Simulation summary

TPSS run on barium copper gallium phosphide BaCuGaP2 (space group I-4m2, #119) finished: calculated VBM–CBM gap = 0.0 eV